First-principles data

GGA-PBEsol predicts that GaCdPt$_2$ [P4/mmm] has an electron-phonon resistivity at 300 K of 6.5 μΩ·cm.